## Li2HgSe (Fm-3m)
PET-MAD-S 1.6 (machine-learned potential) results
C11: 69.52 GPa
C12: 10.26 GPa
C44: -9.22 GPa

## CaCu2Sn2 (No. 12), -1.5% uniaxial strain along [001]
MACE-MPA-0 (machine-learned potential) results
mean atomic volume: 21.7 Å³/atom

## Ba2LiAuAs2 (No. 187), +2% biaxial strain in the (10-10) plane
vdW-DF3-opt2 results
electronic density of states near the Fermi level (within about 0.2 eV): 0.026 states/eV per atom

## β-gallium(III) nitride, at 6 GPa
DFT-HSE06 results
calculated lowest direct bandgap: 3.215 eV
experimental value: GaN (zincblende, F-43m) at ambient pressure: band gap = 3.3 eV (0 K)

## InGa2PBi2 (No. 156)
PET-MAD-S 1.6 (machine-learned potential) results
polycrystalline shear modulus in the Voigt-Reuss-Hill approximation: 21.52 GPa
Young's modulus E in the Hill approximation: 55.57 GPa
C11: 69.16 GPa
C12: 28.15 GPa
C13: 29.12 GPa
C33: 91.19 GPa

## Ca2NI (No. 194), at 0.5 GPa
DFT-r2SCAN results
remark: without LO-TO splitting
highest optical phonon frequency at Γ: 473 cm^-1

## Sn6SiC (No. 156), -0.75% biaxial strain in the (0001) plane
DFT-r2SCAN results
mean atomic volume: 28.0 Å³/atom

## NaAgAlF6 (No. 5)
DFT-r2SCAN results
volumetric mass density: 3.825 g/cm³
mean nearest-neighbour distance: 1.899 Å
lattice parameter a: 5.550 Å
unit-cell edge length b: 9.060 Å
lattice parameter c: 4.698 Å
cell angle beta (conventional cell): 92.51 degrees

## CaCd2Ga2N4 (No. 8)
PET-OMat-S (machine-learned potential) results
mean atomic volume: 14.3 Å³/atom

## Ag2GaAlS4 (No. 82)
PET-OMAD-S (machine-learned potential) results
polycrystalline shear modulus in the Voigt-Reuss-Hill approximation: 19.41 GPa
Young's modulus E in the Hill approximation: 53.30 GPa
C11: 89.55 GPa
C12: 65.05 GPa
C13: 59.94 GPa
C33: 82.50 GPa

## C2GeSi2 (No. 166)
DFT-PBEsol results
electronic density of states near the Fermi level (within about 0.2 eV): 0.254 states/eV per atom

## RbKAu2Se2 (No. 38)
DFT-r2SCAN results
mean atomic volume: 31.6 Å³/atom

## ZnSiO3 (R3c)
DFT-PBEsol results
mh* (harmonic average over directions): 1.985 m_e
polycrystalline shear modulus in the Voigt-Reuss-Hill approximation: 146.0 GPa
Young's modulus E in the Hill approximation: 366.5 GPa
C11: 511.2 GPa
C12: 191.7 GPa

## AuAg2In (No. 139)
DFT-r2SCAN results
lattice parameter a: 4.088 Å
lattice parameter c: 8.791 Å
volumetric mass density: 11.93 g/cm³
mean nearest-neighbour distance: 2.891 Å

## PdNiO2 (R-3m)
DFT-r2SCAN results
remark: without LO-TO splitting
highest optical phonon frequency at Γ: 628 cm^-1

## Ba3Cu2Cd2As4 (P-3m1)
DFT-r2SCAN results
frequency of the lowest Γ-point optical mode (negative values denote imaginary frequencies): 36.82 cm^-1

## K2GaF5 (P4/mmm)
HISS results
calculated lowest direct bandgap: 9.227 eV

## CaYIr4 (No. 216)
DFT (LDA) results
mean atomic volume: 17.1 Å³/atom

## K2PtS2 (No. 36)
DFT-HSE06 results
calculated bandgap energy: 2.41 eV

## ordered Sc0.5Al0.5N (No. 10)
TASK results
calculated bandgap energy: 1.60 eV

## Co3Al2Ge2 (No. 71)
DFT-HSE06 results
enthalpy of formation: -0.17 eV atom⁻¹

## Ag8SF6 (No. 148)
PET-MAD-S 1.6 (machine-learned potential) results
frequency of the lowest Γ-point optical mode (negative values denote imaginary frequencies): 14.53 cm^-1

## MgS2O6 (No. 146)
optB88-vdW results
remark: without LO-TO splitting
highest optical phonon frequency at Γ: 1122 cm^-1

## LaCuSn (F-43m)
PET-OMAD-S (machine-learned potential) results
bulk modulus B: 71 GPa